DFT results

Crystal; Space group; Functional; Remark; Result
OsPdBi; F-43m, cubic; RPA@r²SCAN; -; heat of formation 0.79 eV atom⁻¹
Rb2HfCl2Br4; C2/m, monoclinic; LAK; -; calculated Eg 3.81 eV
CoNbO3; R-3; GGA-PBEsol; not the ground state; wavenumber of the lowest-lying optical phonon at the Brillouin zone centre (negative if imaginary) 132.6 cm^-1
FrRbCu2Te2; C2/m, monoclinic; PET-MAD-S 1.6 (machine-learned potential); -; frequency of the highest optical mode at Γ in the computed cell 176.4 cm^-1